Ba2TiSnO6 (space group Fm-3m, cubic), P-on-O substitution, 1 in 24 by HLE17 -> total spin magnetic moment of the cell 1 μ_B, highest spin magnetic moment among all atomic sites 0.421 μ_B
ordered Sn0.5Ge0.5SSe (space group P3m1, trigonal), P-on-Se substitution (next to 3 Ge), 1 in 8 by AK13 -> total spin magnetic moment of the cell 1 μ_B, highest spin magnetic moment among all atomic sites 0.364 μ_B
CsFeCl4 (space group Pnma), neutral Li interstitial, 24-atom cell by rMGGAC (remark: doubtful: the moment doesn't fit the electron count, so bands are partly filled on this k-mesh) -> total spin magnetic moment of the cell 16.42 μ_B, highest spin magnetic moment among all atomic sites 4.018 μ_B
Sb4Te3 (space group R-3m, rhombohedral), Ti-on-Sb substitution (6-fold site), 1 in 16 by SCAN+rVV10 -> total spin magnetic moment of the cell 1.001 μ_B, highest spin magnetic moment among all atomic sites 0.972 μ_B
Li2SrAsH (space group Cmcm, orthorhombic), neutral H monovacancy, 40-atom cell by MS-B86bl -> total spin magnetic moment of the cell 1 μ_B, highest spin magnetic moment among all atomic sites 0.024 μ_B
CuInGa4Se8 (space group P-42m, tetragonal), As-on-Se substitution (next to 1 Cu and 2 Ga), 1 in 16 by AM05 (remark: doubtful) -> total spin magnetic moment of the cell 0.309 μ_B, highest spin magnetic moment among all atomic sites 0.087 μ_B
strontium zincate (SrZnO2) (space group P3121, trigonal), N-on-O substitution, 1 in 18 by r2SCAN -> total spin magnetic moment of the cell 1 μ_B, highest spin magnetic moment among all atomic sites 0.649 μ_B
ordered LiTa0.5Nb0.5O3 (space group R3, rhombohedral), Zr-on-Ta substitution, 1 in 4 by r2SCAN -> total spin magnetic moment of the cell 1 μ_B, highest spin magnetic moment among all atomic sites 0.121 μ_B
RbCrSe2 (space group R3m, rhombohedral), neutral interstitial Cu, 28-atom cell by SCAN+rVV10 -> total spin magnetic moment of the cell 22 μ_B, highest spin magnetic moment among all atomic sites 3.255 μ_B
ordered W0.75Mo0.25Se1.5Te0.5 (space group Imm2, orthorhombic), neutral Mo antisite on the Te site, 24-atom cell by TM -> total spin magnetic moment of the cell 2.001 μ_B, highest spin magnetic moment among all atomic sites 1.470 μ_B
Ba2ZnO3 (space group C2/c), As substituting for O (site 1 of 4), 1 in 12 by r2SCAN (remark: doubtful) -> total spin magnetic moment of the cell 0.500 μ_B, highest spin magnetic moment among all atomic sites 0.185 μ_B
HfPtSi (space group Pnma, orthorhombic), Fe-on-Si substitution, 1 in 8 by r²SCAN+rVV10 (remark: doubtful: the moment doesn't fit the electron count, so bands are partly filled on this k-mesh) -> total spin magnetic moment of the cell 2.12 μ_B, highest spin magnetic moment among all atomic sites 2.516 μ_B
ordered Cd0.5Zn0.5O (space group Cm, monoclinic), Cu-on-Cd substitution (site 2 of 2), 25% Cu by LDA (remark: doubtful) -> total spin magnetic moment of the cell 0.000 μ_B, highest spin magnetic moment among all atomic sites 0.000 μ_B
Mg6S5Se (space group C2/m), As substituting for Se, 1 in 6 by WC -> total spin magnetic moment of the cell 1 μ_B, highest spin magnetic moment among all atomic sites 0.461 μ_B
ilmenite-type CuVO3 (space group R-3, rhombohedral), Zr-on-Cu substitution, 1 in 8 by r2SCAN -> total spin magnetic moment of the cell 3 μ_B, highest spin magnetic moment among all atomic sites 0.766 μ_B
Zn3Ga2Ge3N8 (space group P-4, tetragonal), neutral Ga monovacancy (site 2 of 2), 32-atom cell by r2SCAN -> total spin magnetic moment of the cell 3 μ_B, highest spin magnetic moment among all atomic sites 0.453 μ_B
zinc-blende indium mononitride, Na-on-In substitution, 1 in 16 by PBEsol (remark: doubtful: the moment doesn't fit the electron count, so bands are partly filled on this k-mesh) -> total spin magnetic moment of the cell 1.859 μ_B, highest spin magnetic moment among all atomic sites 0.276 μ_B
ScCo4Al (space group F-43m, cubic) by optPBE-vdW -> total spin magnetic moment of the cell 13.7 μ_B, highest spin magnetic moment among all atomic sites 0.950 μ_B
Rb2MgMnF6 (space group Fm-3m, cubic), neutral interstitial Li, 40-atom cell by PBEsol+U (remark: doubtful: the moment doesn't fit the electron count, so bands are partly filled on this k-mesh) -> total spin magnetic moment of the cell 20.48 μ_B, highest spin magnetic moment among all atomic sites 4.736 μ_B
CuB2SnO6 (space group P-1, triclinic), F-on-O substitution (site 1 of 3), 1 in 18 by r²SCAN+rVV10 -> total spin magnetic moment of the cell 2 μ_B, highest spin magnetic moment among all atomic sites 0.548 μ_B
trimagnesium dinitride (Mg3N2) (space group P63/mmc, hexagonal), C-on-N substitution (5-fold site), 1 in 28 by PBEsol -> total spin magnetic moment of the cell 1 μ_B, highest spin magnetic moment among all atomic sites 0.456 μ_B
ilmenite NiTiO3 (space group R-3), As substituting for Ni, 1 in 8 by BEEF-vdW (remark: not the ground state) -> total spin magnetic moment of the cell 13 μ_B, highest spin magnetic moment among all atomic sites 1.484 μ_B
KPbP (space group P63mc, hexagonal), C-on-P substitution, 25% C by MS-PBEl -> total spin magnetic moment of the cell 0.978 μ_B, highest spin magnetic moment among all atomic sites 0.350 μ_B
chalcopyrite copper gallium ditelluride, vanadium-on-Cu substitution, 1 in 10 by PBEsol -> total spin magnetic moment of the cell 3.926 μ_B, highest spin magnetic moment among all atomic sites 2.638 μ_B
Co3CuS8 (space group R-3, rhombohedral), Ir-on-Co substitution, 1 in 6 by HSE06 -> total spin magnetic moment of the cell 4 μ_B, highest spin magnetic moment among all atomic sites 1.330 μ_B
lutetium vanadate (LuVO4) (space group C2/c, monoclinic), Pd-on-Lu substitution, 1 in 4 by r²SCAN+D3(BJ)-ATM -> total spin magnetic moment of the cell 1 μ_B, highest spin magnetic moment among all atomic sites 0.584 μ_B
α-quartz silicon(IV) oxide, vanadium-on-Si substitution, 1 in 9 by r2SCAN -> total spin magnetic moment of the cell 1 μ_B, highest spin magnetic moment among all atomic sites 0.791 μ_B
Na2NbVS4 (space group P-6m2), Hf substituting for V, 1 in 4 by r2SCAN -> total spin magnetic moment of the cell 1 μ_B, highest spin magnetic moment among all atomic sites 0.351 μ_B
24R-carborundum, Cu-on-Si substitution (site 5 of 8), 3.12% Cu by r2SCAN (remark: doubtful: the moment doesn't fit the electron count, so bands are partly filled on this k-mesh) -> total spin magnetic moment of the cell 1.625 μ_B, highest spin magnetic moment among all atomic sites 0.328 μ_B
Ac2SnAt2, As-on-Sn substitution in a sheet, 1 in 7 by r²SCAN+D3(BJ)-ATM (remark: doubtful: the moment doesn't fit the electron count, so bands are partly filled on this k-mesh) -> total spin magnetic moment of the cell 0.500 μ_B, highest spin magnetic moment among all atomic sites 0.014 μ_B
stannite-type copper zinc silicon selenide, In-on-Zn substitution, 1 in 4 by PBEsol (remark: doubtful) -> total spin magnetic moment of the cell 0.324 μ_B, highest spin magnetic moment among all atomic sites 0.069 μ_B
cubic perovskite strontium metasilicate, Ir-on-Si substitution, 1 in 8 by vdW-DF-C09 -> total spin magnetic moment of the cell 1 μ_B